[r2SCAN+rVV10] Pb₁₈MnTiO₂₂(100) [I4, no. 79]: specific surface energy = 0.68 J/m^2
[DFT-r2SCAN] Y₂Zn₇Al [P4̄m2, no. 115]: ΔH_f = -0.39 eV per atom
[GW (G₀W₀@r2SCAN)] BaSrCaMoO6 [F-43m], start: r²SCAN: calculated band-gap energy = 3.89 eV
[DFT-r2SCAN] La₂NiOsO₆ [R3̄, no. 148]: calculated band-gap energy = 0.55 eV
[DFT-r2SCAN] NbRh₄In₃ [Im3̄m, no. 229]: mass per unit volume = 10.79 g/cc, ΔE vs. competing phases = 89 meV/atom, energy of cohesion = 4.87 eV per atom, DOS(E_F) = 0.84 per eV per atom
[DFT-PBEsol] Zr4O [R-3], (0001) surface: specific surface energy = 1.84 J/m^2
[DFT-r2SCAN] CeNiCu [C2/m], (20-1) surface (remark: on (20−1), C next to Ce, Cu and Ni, O to Ce and Cu): CO₂ dissociated-state energy with the fragments next to each other (r2SCAN meta-GGA) = -3.44 eV
[r2SCAN+rVV10] Ba₃PbTe₄(001) [Pmmm, no. 47]: specific surface energy = 0.47 J/m^2
[r2SCAN+rVV10] LiPdPb4 [I4/mcm]: degree of elongation of the equilibrium particle shape = 1, Wulff shape flatness = 1.3, weighted surface energy of the Wulff shape = 0.57 J/m^2, energy of formation for a particle 5 nanometres in size = -0.104 eV per atom, equilibrium morphology sphericity = 0.96, proportion of the equilibrium crystal habit covered by {001} faces = 19.7 %
[r2SCAN+rVV10] RbTlSe₃ [Cmc2₁, no. 36]: mass per unit volume = 5.63 g/cc, energy of cohesion = 2.86 eV per atom
[GW (G₀W₀@r2SCAN)] Ta₃SI₄Cl₃ [P3m1, no. 156], start: r²SCAN: calculated band-gap energy = 1.73 eV
[a learned potential (on structures that it relaxed and DFT didn't)] spinel MnFe₂O₄, ion: Cu, by: interstitial, directions: 1: ML-potential diffusion barrier for interstitial copper along the most favourable path = 0.171 eV
[r2SCAN+D4] TiGeTe4 [P2/m]: barrier height for layer gliding = 1.58 meV/Å^2, interlayer sliding barrier (at the harder gap if there are two) = 1.58 meV/Å^2
[r2SCAN+rVV10] Li₂PdSb [F4̄3m, no. 216]: V/N = 15.8 A^3/atom
[DFT-HSE06] KNO₂ [P2₁/c, no. 14]: calculated smallest valence-to-conduction band separation at the same k-point = 4.56 eV
[r2SCAN+rVV10] Ba8Bi5Te [I-4]: bulk modulus B_0 = 29 GPa
[DFT-r2SCAN] K6PdGe2 [R-3m], (01-15) surface: specific surface energy = 0.22 J/m^2
[DFT-r2SCAN] CaCuGe₂O₆ [C2/c, no. 15]: degree of elongation of the equilibrium particle shape = 1.24, Wulff shape flatness = 1.17, fraction of the Wulff shape covered by the predominant {hkl} family = 34 %, weighted surface energy of the Wulff shape = 0.88 J/m^2, energy of formation for a particle 5 nanometres in size = -1.846 eV per atom, equilibrium morphology sphericity = 0.91
[DFT-r2SCAN] GdGa₃(202̄1) [P6₃/mmc, no. 194]: specific surface energy = 1.06 J/m^2
[DFT-r2SCAN] Sr2SnO4 [P42/ncm]: degree of elongation of the equilibrium particle shape = 1, Wulff shape flatness = 1.17, fraction of the Wulff shape covered by the predominant {hkl} family = 36 %, weighted surface energy of the Wulff shape = 1.02 J/m^2, energy of formation for a particle 5 nanometres in size = -2.513 eV per atom, equilibrium morphology sphericity = 0.89
[DFT-r2SCAN] Ge₂Te₃ [P3̄1c, no. 163]: bulk modulus B_0 = 11 GPa
[DFT-r2SCAN] NbMo₄Si₃(101) [I4/mcm, no. 140]: specific surface energy = 2.27 J/m^2
[DFT-r2SCAN] rock-salt RbF [Fm-3m], (100) surface: specific surface energy = 0.19 J/m^2
[DFT-r2SCAN] V₆CoSi(210) [Pm3̄, no. 200], NSP calculation: work function Φ = 4.28 eV